DFT results

r2SCAN predicts that α-BiB3O6 (C2) has a powder d of 2.21 pm/V, a largest d with pump and harmonic polarised alike of 3.67 pm/V and a Miller ratio of 0.179 pm/V.
r²SCAN with spin–orbit coupling predicts that holes in PtSnTe (Pca21) (remark: The undoped crystal's own electrons and holes change the coefficient by 10 μV/K or more up to 10¹⁹ per cm³ at 300 K, up to 10²⁰ at 600 K and up to 10²⁰ at 900 K, and the second set's often at heavier doping and lower temperature too. Those values hang on the gap, and on giving electrons and holes the same relaxation time. r2SCAN usually makes a gap too narrow. HSE06 gives these bands a gap of 0.17 eV) has a Seebeck coefficient at 300 K (doping 1e+18 per cm³) of 126 μV/K, a Seebeck coefficient at 300 K (doping 1e+19 per cm³) of 220 μV/K, a Seebeck coefficient at 300 K (doping 1e+20 per cm³) of 149 μV/K and a Seebeck coefficient at 300 K (doping 1e+21 per cm³) of 60 μV/K.
r2SCAN gives Li4Ca2MgSi2N6 (C2/m, no. 12) a rms displacement along one axis at 0 K (Li) of 0.080 Å, a rms displacement along one axis at 0 K (Ca) of 0.044 Å, a rms displacement along one axis at 0 K (Mg) of 0.061 Å, a rms displacement along one axis at 0 K (Si) of 0.040 Å and a rms displacement along one axis at 0 K (N) of 0.053 Å.
r2SCAN gives Ba3Al(BO3)3 (R-3, no. 148) (at 600 kelvin) a frequency below which heat is carried in 100 nm grains (50%) of 54 cm-1 and a frequency below which heat is carried in 100 nm grains (90%) of 196 cm-1.
HSE06 with spin–orbit coupling gives holes in magnesium zirconium nitride (MgZrN2) (R-3m, no. 166) a Seebeck coefficient at 300 K (doping 1e+18 per cm³) of 629 μV/K, a Seebeck coefficient at 300 K (doping 1e+19 per cm³) of 432 μV/K, a Seebeck coefficient at 300 K (doping 1e+20 per cm³) of 241 μV/K and a Seebeck coefficient at 300 K (doping 1e+21 per cm³) of 76 μV/K.
r²SCAN+U+rVV10 predicts that arupite (Ni3(PO4)2·8H2O) has an isochoric specific heat at 298 K of 0.897 J/(g K).
r2SCAN predicts that the Cd 3d core level of mercury cadmium telluride (HgCdTe2) (P-4m2, no. 115) (reference: cadmium, in space group 194) has a binding energy from the valence band top of 404.72 eV, a binding energy shift of -0.48 eV, an initial state part of the shift of -1.15 eV and a screening part of the shift of 0.68 eV.
r²SCAN with spin–orbit coupling gives BaIn2 intermetallic (Imma, no. 74) (remark: The undoped crystal's own electrons and holes change the coefficient by 10 μV/K or more up to 10²¹ per cm³ at 300 K, up to 10²¹ at 600 K and up to 10²¹ at 900 K, and the second set's often at heavier doping and lower temperature too. Those values hang on the overlap, and on giving electrons and holes the same relaxation time. r2SCAN can close a real gap. HSE06 gives these bands no gap) a undoped Seebeck coefficient (c, 300 K) of 17 μV/K, a undoped Seebeck coefficient (c, 600 K) of 28 μV/K and a undoped Seebeck coefficient (c, 900 K) of 31 μV/K.